RPBE+D4 run on C at the coincidence interface of Cu(111) with two sheets of 2H-MoS2, one solute atom per 1.04 nm², matched at 19:12 surface cells, rotated by 6.6°, MoS2 strained by -0.2% and -0.2% (remark: the same calculation in r2SCAN missed its lab check; an idealized interface, with no sites tried inside the MoS2) finished: Rice-Wang change in work of separation per solute atom, solute on the Cu fracture surface (negative if embrittling) = -0.11 eV
DFT-PBEsol run on Zn_Al at the Σ3 (111)[1-10] STGB in CsCl-type NiAl, one solute atom per 0.57 nm² (remark: not checked against measurements; the fracture surfaces are metastable) finished: free-surface minus interface segregation energy per solute atom (Rice-Wang, negative = embrittling), with the most stable site on either fracture surface = -0.31 eV
RPBE run on Al on the Si site at the coincidence interface between tetragonal WSi2(110) and N-terminated TiN(111), one solute atom per 0.71 nm², matched at 4:9 surface cells, rotated by 0.2°, TiN strained by 1.2% and 0.4% (remark: the same calculation in r2SCAN missed its lab check; an idealized interface, with no sites tried inside the TiN; the fracture surfaces are metastable) finished: effect of solute on work of separation, per solute atom, Rice-Wang (positive = cohesion-enhancing, negative = embrittling), TiN-side fracture surface carrying the solute = 0.20 eV
RPBE run on Cl substituting for Si at the coincidence interface of B20 CoSi(001) with TiN(001), one solute atom per 0.77 nm², matched at 4:9 surface cells, rotated by 0°, TiN strained by -2.4% and -2.4% (remark: the same calculation in r2SCAN missed its lab check; an idealized interface, with no sites tried inside the TiN; the interface was relaxed in a higher electronic state; the host has moments that may be an artifact) finished: effect of solute on work of separation, per solute atom, Rice-Wang (positive = cohesion-enhancing, negative = embrittling), TiN-side fracture surface carrying the solute = -1.77 eV
RPBE run on interstitial F at the coincidence interface of tetragonal MoSi2(110) with N-terminated TiN(111), one solute atom per 0.71 nm², matched at 4:9 surface cells, rotated by 0.1°, TiN strained by 0.9% and 0.6% (remark: the same calculation in r2SCAN missed its lab check; an idealized interface, with no sites tried inside the TiN; the fracture surfaces are metastable) finished: effect of solute on work of separation, per solute atom, Rice-Wang (positive = cohesion-enhancing, negative = embrittling), MoSi2-side fracture surface carrying the solute = -2.29 eV
RPBE+D4 run on CoSi2(111)/bilayer graphene coincidence interface with Si-terminated CoSi2, Sb on a Si site, one solute atom per 1.10 nm², matched at 3:7 surface cells, rotated by 10.9°, graphene strained by 0.1% and 0.1% (remark: the same calculation in r2SCAN missed its lab check; an idealized interface, with no sites tried inside the graphene) finished: Rice-Wang cohesion enhancement per segregant atom on the graphene fracture face (negative values indicate embrittlement) = 5.01 eV
RPBE run on Sb at the Mo/TiN coincidence phase boundary, (110) plane of Mo against the Ti-terminated (111) plane of TiN, one solute atom per 0.98 nm², matched at 14:13 surface cells, rotated by 0.8°, TiN strained by 0.2% and -2.7% (remark: the same calculation in r2SCAN missed its lab check; an idealized interface, with no sites tried inside the TiN) finished: effect of solute on work of separation, per solute atom, Rice-Wang (positive = cohesion-enhancing, negative = embrittling), TiN-side fracture surface carrying the solute = -1.84 eV
rev-vdW-DF2 run on Mn substituting for Al at the coincidence interface of NiAl(110) with two sheets of graphene, one solute atom per 1.04 nm², matched at 9:20 surface cells, rotated by 30°, graphene strained by 0.8% and -1.2% (remark: the same calculation in r2SCAN missed its lab check; an idealized interface, with no sites tried inside the graphene) finished: effect of solute on work of separation, per solute atom, Rice-Wang (positive = cohesion-enhancing, negative = embrittling), NiAl-side fracture surface carrying the solute = 0.00 eV
DFT-r2SCAN run on B at the Cu(111)/TaN(0001) coincidence interface with Ta-terminated WC-type TaN, one solute atom per 0.66 nm², matched at 4:3 surface cells, rotated by 30°, TaN strained by -0.6% and -0.6% (remark: this method missed its lab check; an idealized interface, with no sites tried inside the TaN; the host has moments that may be an artifact; the conductor would break within itself first) finished: Rice-Wang change in work of separation per solute atom, solute on the Cu fracture surface (negative if embrittling) = 1.10 eV, segregation-induced change in ideal work of fracture per unit area, solute ending up on the Cu fracture surface = 0.27 J/m2
DFT-PBEsol run on Mg substituting for Sc at the Σ5 (310)[001] symmetric tilt grain boundary in L12 Al3Sc, one solute atom per 1.06 nm² (remark: not checked against measurements) finished: free-surface minus interface segregation energy per solute atom (Rice-Wang, negative = embrittling), with the most stable site on either fracture surface = -0.48 eV
DFT-PBEsol run on Mn substituting for Ti at the (131) twin boundary in C54 TiSi2, one solute atom per 0.73 nm², with a the shortest axis and c the longest (remark: not checked against measurements) finished: free-surface minus interface segregation energy per solute atom (Rice-Wang, negative = embrittling), with the most stable site on either fracture surface = -0.10 eV
DFT-PBEsol run on Zr at the [1-100](11-24) STGB in hcp Ru (tilt axis [1-100], boundary plane (11-24)), one solute atom per 0.65 nm² (remark: only its sign in r2SCAN was checked against measurements) finished: free-surface minus interface segregation energy per solute atom (Rice-Wang, negative = embrittling), with the most stable site on either fracture surface = -0.94 eV
DFT-r2SCAN run on Mn at the coincidence-site interface formed by Ru(0001) and wurtzite-type AlN(000-1) with N termination, one solute atom per 0.76 nm², matched at 4:3 surface cells, rotated by 30°, AlN strained by 0.5% and 0.5% (remark: this method missed its lab check; an idealized interface, with no sites tried inside the AlN; includes a transfer of charge that parted faces wouldn't have) finished: effect of solute on work of separation, per solute atom, Rice-Wang (positive = cohesion-enhancing, negative = embrittling), AlN-side fracture surface carrying the solute = -1.71 eV, solute-induced change in the work of separation per unit area, with the solute left on the AlN fracture surface = -0.36 J/m2
DFT-r2SCAN run on Ti-site Cu at the Σ5 (310)[001] symmetric tilt grain boundary of cubic rock-salt TiN, one solute atom per 0.57 nm² (remark: not checked against measurements) finished: free-surface minus interface segregation energy per solute atom (Rice-Wang, negative = embrittling), with the most stable site on either fracture surface = -0.33 eV, change in the Griffith work of interfacial separation due to the solute (most stable site on either fracture surface) = -0.09 J/m2, E(solute at its most stable site on either fracture surface) − E(solute substituted in bulk TiN) = -1.25 eV
RPBE run on Ge at the Σ9 (114)[1-10] symmetric tilt grain boundary in fcc Rh, one solute atom per 1.23 nm² (remark: only its sign in r2SCAN was checked against measurements; the fracture surfaces are metastable) finished: free-surface minus interface segregation energy per solute atom (Rice-Wang, negative = embrittling), with the most stable site on either fracture surface = -0.96 eV
RPBE run on grain-boundary Cu in bcc W, S3 (112)[1-10] symmetric tilt boundary, one solute atom per 0.74 nm² (remark: only its sign in r2SCAN was checked against measurements) finished: free-surface minus interface segregation energy per solute atom (Rice-Wang, negative = embrittling), with the most stable site on either fracture surface = -1.32 eV